Calculations on Pt2NCl (No. 77) ((001)-plane biaxial strain: +0.5%) with DFT-PBE yield an out-of-plane strain normal to (001) of -0.338 %. With EAM (force field), we obtain for the Ni-Cu compound NiCu (No. 221) a V/N of 12.1 Å3/atom. With DFT-r2SCAN, we obtain for Ca3BN2Br3 (No. 155) ((0001)-plane biaxial strain: +1%) an electron effective mass m* of 0.40 m₀. With GFN1-xTB (tight binding), we obtain for indium gallium phosphide (In2GaP3) (No. 156) an isotropic shear modulus μ (Hill approximation) of 29.60 GPa, a Hill-averaged Young's modulus of 77.85 GPa, an elastic stiffness coefficient c11 of 111.5 GPa, an elastic stiffness coefficient c12 of 48.95 GPa, an elastic stiffness coefficient c13 of 45.59 GPa and an elastic stiffness coefficient c33 of 129.2 GPa. With DFT-PBEsol, we obtain for a two-dimensional (2D) nanosheet of WSSe an electron affinity χ of 3.68 eV. Calculations on GaBN2 (No. 156) ((0001)-plane biaxial strain: +0.8%) with DFT-r2SCAN yield a cell length a of 2.909 Å, a c-axis length of 14.34 Å, a density of 5.147 g cm⁻³, an average nearest-neighbor distance ⟨dNN⟩ of 1.672 Å, a smallest first-neighbour distance of boron of 1.501 Å and a maximum first-shell B–neighbour separation r_max of 1.532 Å. Calculations on ordered CdSe0.25Te0.75 (No. 8) with PW91 yield an electron effective mass m* of 0.05 m₀. With HSE06@PBE, we obtain for BiNaSeTe (No. 160) a calculated bandgap energy of 1.74 eV.